First-principles data

Sn2Te3S (Fmm2) / rVV10 / bulk modulus: 28 GPa
HfNAt (Pmmn) / HSE06+D3 / calculated minimum direct band gap: 1.934 eV / harmonic average of the effective mass of holes over crystal directions: 0.292 m₀